Computed values

We ran r²SCAN on Au3GeSr (space group #129) and found that its highest mode slope is 5.8 cm-1/GPa, its highest mode Gruneisen parameter is 2.00, its least Gruneisen parameter of modes from 50 cm-1 is 0.7 and its bulk modulus is 78 GPa.
We ran r²SCAN on chalcopyrite As2MgSi and found that its highest mode slope is 6.7 cm-1/GPa, its highest mode Gruneisen parameter is 1.11, its least Gruneisen parameter of modes from 50 cm-1 is -1.4 and its bulk modulus is 65 GPa.